bond cleavage in HCOOH* to yield COOH* and H* on Rh(111) with an acetylacetonate adlayer of 1.3 ligands nm⁻², 1.57 nm² cell, acac: acetylacetonate
functional: rev-vdW-DF2
remark: this method missed its lab check on clean surfaces' barriers; the clean surface's value is doubtful; the clean surface's cell may differ in width
change in transition-state energy from the clean surface, with both energies relative to the gas: -0.05 eV